Calculated properties

compound; symmetry; case; theory; remark; result
gas-phase dissociation Co(acac)(C2H4)⁺ → Co(C2H4) + acac⁺ (rearranged); -; acac: acetylacetonato; ωB97M-V//ωB97X-D3(BJ); "not checked against measurements; a ground state's spin is unsure; spin-contaminated"; reaction energy for dissociation at 0 K 6.47 eV
Ru(0001) with no preadsorbed species; -; band of the symmetric C-H stretch of CH3 bonded to Al (one mode per cell) at the reacting site before the step AlMe2* → AlMe* + Me* (earlier: AlMe3 monomer dissociates at its bond to Me), computational cell 1.0 nm² in area; r2SCAN+rVV10; "such values missed their lab check in r2SCAN+rVV10; one Me had left the Al atom beforehand, which the equation doesn't show; other bonds also changed, which the equation doesn't show"; "harmonic frequency ω 3003 cm-1; anharmonic vibrational frequency in the Morse approximation 2875 cm-1; ω_harm (D in place of H) 2154 cm-1"
In-Zn-O in the amorphous phase (In:Zn at. ratio 1:1); -; In atom (bonded to 6 O at 2.14 to 2.28 Å), defect-free, melt-quenched sample 7; LAK on r2SCAN geometries; "such values missed their lab check, which had only other elements; a learned potential made the glass"; ¹¹⁵In quadrupolar coupling constant C_Q 123 MHz
missing O atom with added N near the Al₂O₃-on-As-terminated-In₀.₅Ga₀.₅As(001) interface; -; depth 1.0 Å into a-Al₂O₃ above interface 1, the upper In₀.₅Ga₀.₅As(001) face with As termination; hybrid DFT (HSE06); "one site in one model; includes a wider rearrangement of the stack; not checked against measurements"; "N binding energy at fixed charge state q = 0 (free-atom reference, positive = bound) 5.18 eV; E_bind(N) (relative to the isolated atom, εF at the VBM of In₀.₅Ga₀.₅As, positive if exothermic) 5.77 eV; N binding energy Eb (free-atom reference, positive if bound, EF at In₀.₅Ga₀.₅As midgap) 6.03 eV; binding energy with respect to free atomic nitrogen for a Fermi level at the In₀.₅Ga₀.₅As conduction-band edge (positive means favourable) 6.29 eV"
c-In₂O₃; -; (V_In–Mo_In) defect complex, first In site 6-coordinate by O, mean 2.19 Å, second In site 6-coordinate by O, mean 2.19 Å, spin-only moments 0 μB (charge +2) and 1 μB (charge +1), charge +1 in a higher-lying local minimum; HISS; "one charge is never the lowest (negative U); the host also self-traps holes; such barriers missed their lab check, and real ones can be far lower"; "hole capture barrier Eb (classical, CCD, initial charge state q = +1) 0.38 eV; Eb (Marcus), hole capture, q = +1 0.20 eV"
sapphire (Al₂O₃); -; Cr_Al center, charge +1, spin 1, about C1 symmetry, nucleus: O with 1 Cr at 1.84 Å and 3 Al at 1.89 to 2.04 Å, 1.84 Å from the atom with the most spin; r2SCAN on HSE06 geometries; -; "¹⁷O NQCC -2.59 MHz; net spin within the atom's Voronoi cell 0.004 electrons"
interstitial H in a stack of monoclinic HfO2(010) between Mo(110) electrodes; -; 7.6 Å from the electrode's outer plane at interface 1, in the monoclinic HfO2, 9.4×10¹³ per cm²; hybrid DFT (HSE06); one site in one model; "q at EF of the electrode -1 e; defect-to-electrode electron transfer (Bader charge analysis) -0.26; H–Hf bond length, the shortest bond of the H atom 1.950 Å; Bader charge of the H atom -0.52 e"
O6 Pb2 Ti1 Zr1; R3m; Cr_Pb center, Wyckoff 3a site, 9-fold coordinated by O, mean neighbour distance 2.77 Å; DFT (r2SCAN); -; "minimum Cr–O interatomic distance in charge state 0 1.99 Å; displacement of Cr from the lattice site in charge state 0 1.33 Å; minimum Cr–O interatomic distance in charge state -1 2.00 Å; displacement of Cr from the lattice site in charge state -1 1.37 Å"
amorphous HfO₂ with 6.7 OH/nm²; -; reaction O-H* + TaCl5 → O-TaCl4* + HCl (first ligand exchange), slab model with a 1.19 nm² lateral cell; rev-vdW-DF2//r2SCAN+rVV10; "r2SCAN+rVV10 missed its lab check on barriers; a higher saddle may lie on the way; one patch of a glass that a learned potential made; the saddle covers only a later part of the step; the saddle covers only part of the step; the saddle may be that of another motion"; barrier for the back reaction of the adsorbed products 0.73 eV
amorphous SiO₂ with a surface OH density of 4.1 nm⁻²; -; "reaction O-H* + O-Ga(NMe2)2* → (O)2Ga(NMe2)* + HNMe2 (later ligand exchange; following O-H* + Ga(NMe2)3 → O-Ga(NMe2)2* + HNMe2; the grafted Ga is bonded to one O and one OH of the surface), simulation box cross-sectional area: 1.45 nm2"; RPBE//r2SCAN+rVV10; "not checked against measurements; one patch of a glass that a learned potential made; the starting surface has a lower form"; "ΔE_rxn (to separated products) 1.50 eV; energy of reaction to the separated products at the best site found -0.11 eV; E_adsorbed products − E_reactants, before desorption -0.06 eV; desorption energy of the gas-phase product 1.56 eV"
zircon (ZrSiO₄); -; (La_Zr–F_O) defect complex, charge -1, spin 1/2, about Cs symmetry, nucleus: Si with 4 O at 1.61 to 1.63 Å, 3.66 Å from the atom with the most spin, mean of 2 alike; hybrid DFT (HSE06); this charge is never the stable one; "net spin within the atom's Voronoi cell 0.005 electrons; p-projected spin magnetization within the atom's PAW sphere 0.002 electrons; atomic d spin population ρd (PAW sphere) 0.002 electrons"
gaseous In(CH3C(O)O); -; -; ωB97X-D3(BJ); -; electric dipole moment 0.45 D
Se1 Zn1; -; Ag_Zn center, spin state with total moment 1 μB for defect charge 0 and 0 μB for defect charge -1; hybrid DFT (HSE06); such energies were too low in their lab check; "vertical photoluminescence energy for electron capture at charge 0 1.86 eV; vertical photoionization energy for electron emission from charge state -1 2.18 eV; vertical emission energy for recombination of a valence band hole with the defect in charge state -1 0.24 eV; vertical optical ionization energy, hole to the valence band, initial charge state 0 0.56 eV"
bare GaN(10-10); -; band of the umbrella of CH3 bonded to Si (3 modes per cell) at the reacting site after the step SiMe3(NMe2) → SiMe3* + NMe2*, 1.0 nm² cell; r2SCAN+rVV10; the product may have lower forms; "harmonic vibrational frequency of the band's lowest mode 1245 cm-1; harmonic frequency ω of the band's highest-frequency mode 1269 cm-1; harmonic IR band position for out-of-plane polarization 1269 cm-1; harmonic vibrational wavenumber for polarisation in the surface plane 1251 cm-1"
iPrOH adsorbed on a free monolayer of WS2; -; associative (non-dissociative) adsorption at 0.72 nm⁻²; ωB97M-V//r2SCAN+rVV10; not checked against measurements; adsorption energy (negative if bound) -0.38 eV
ligand-exchange equilibrium [Sn(NH₂OH)(H₂O)₄]²⁺ + NH₂OH ⇌ [Sn(NH₂OH)₂(H₂O)₂]²⁺ + 2 H₂O in water; -; ligand, in any protonation state: hydroxylamine; ωB97M-V/SMD//B3LYP-D4 with 12 explicit outer waters plus a DLPNO-CCSD(T) correction found without them; "the same calculation in ωB97M-V/SMD missed its lab check; the method's mean absolute error on like measurements is 2.3 log units"; log10 of the association constant at 25 °C 5.8